DFT results

GGA-PBEsol predicts that CoNiB2 (P21/m, No. 11) (-2.4% uniaxial strain along [001], other dimensions held) has an average nearest-neighbor distance ⟨d_NN⟩ of 1.920 Å, a minimum distance from Ni to its nearest neighbors of 2.051 Å and a maximum distance from Ni to its first-shell neighbors of 2.158 Å.
GGA-PBE predicts that willemite-II Si3N4 (I-43d, No. 220) (+3% uniaxial strain along [001], other dimensions held) has an average nearest-neighbor distance ⟨d_NN⟩ of 1.770 Å, a minimum distance from Si to its nearest neighbors of 1.769 Å and a maximum distance from Si to its first-shell neighbors of 1.775 Å.
GGA-PBEsol gives CaCdC2O6 (R-3) (+1.5% biaxial strain in the (10-10) plane, other dimensions held) an average nearest-neighbor distance ⟨d_NN⟩ of 1.505 Å, a minimum distance from Ca to its nearest neighbors of 2.362 Å and a maximum distance from Ca to its first-shell neighbors of 2.379 Å.
GGA-PBEsol predicts that TaNbO5 (Pm) (+1.5% biaxial strain in the (001) plane, other dimensions held) has an average nearest-neighbor distance ⟨d_NN⟩ of 1.946 Å, a minimum distance from Nb to its nearest neighbors of 1.877 Å and a maximum distance from Nb to its first-shell neighbors of 2.240 Å.
GGA-PBE gives a 2D sheet of CrSSe (on the lattice of VSSe) an average nearest-neighbor distance ⟨d_NN⟩ of 2.368 Å, a vertical height h between the lowest and highest atoms of 2.985 Å and an average Cr-site bond length (6 nearest neighbors) of 2.406 Å.
PBE+D3(BJ) gives ordered Hf0.5Zr0.5Se2 (P-3m1, No. 164) (+1.2% shear strain between [1-100] and [11-20]) an average nearest-neighbor distance ⟨d_NN⟩ of 2.671 Å, a minimum distance from Zr to its nearest neighbors of 2.679 Å and a maximum distance from Zr to its first-shell neighbors of 2.688 Å.
GGA-PBEsol predicts that CrMnB8 (C2/m, No. 12) (+1.5% biaxial strain in the (001) plane, other dimensions held) has an average nearest-neighbor distance ⟨d_NN⟩ of 1.801 Å, a minimum distance from B to its nearest neighbors of 1.729 Å and a maximum distance from B to its first-shell neighbors of 2.221 Å.
PBE+D3(BJ) gives TaMo3S8 (Imm2) (+1% uniaxial strain along [001], other dimensions held) an average nearest-neighbor distance ⟨d_NN⟩ of 2.412 Å, a minimum distance from S to its nearest neighbors of 2.408 Å and a maximum distance from S to its first-shell neighbors of 2.449 Å.
GGA-PBEsol predicts that TiN (Fm-3m, No. 225) (on the lattice of ScN) has an average nearest-neighbor distance ⟨d_NN⟩ of 2.236 Å and an average Ti-site bond length (6 nearest neighbors) of 2.236 Å.
GGA-PBEsol gives PtPdAuCd (P2/m, No. 10) (+3% biaxial strain in the (001) plane, other dimensions held) an average nearest-neighbor distance ⟨d_NN⟩ of 2.861 Å, a minimum distance from Au to its nearest neighbors of 2.861 Å and a maximum distance from Au to its first-shell neighbors of 2.975 Å.
GGA-PBEsol predicts that LuCu2Li (Fm-3m, No. 225) (on the lattice of LuCu2In) has an average nearest-neighbor distance ⟨d_NN⟩ of 2.791 Å and an average Li-site bond length (8 nearest neighbors) of 2.791 Å.
GGA-PBE gives CuPt-ordered InAlP2 (R3m) (+2.25% uniaxial strain along [11-20], other dimensions held) an average nearest-neighbor distance ⟨d_NN⟩ of 2.438 Å, a minimum distance from In to its nearest neighbors of 2.539 Å and a maximum distance from In to its first-shell neighbors of 2.593 Å.